r²SCAN+rVV10, for the best-conducting or the mean polarisation gives orthorhombic WOBrF in Immm, #71 an energy of the lowest plasmon for the best-conducting or the mean polarisation of 2.79 eV.
anisotropic Eliashberg theory in PBEsol predicts that CaSn in Cmcm has a superconducting temperature by anisotropic Eliashberg theory of 0.2 K.
DFT (r2SCAN) gives BaPtSb in P63/mmc a magnetic moment of 0.00 μB per atom.
r²SCAN+U predicts that monoclinic lithium chromate(V) in P2/c, #13 has a largest atomic moment of 0.96 μB, a magnetisation of 0.18 T and a lead of parallel spins over the best other order of 2 meV per magnetic atom.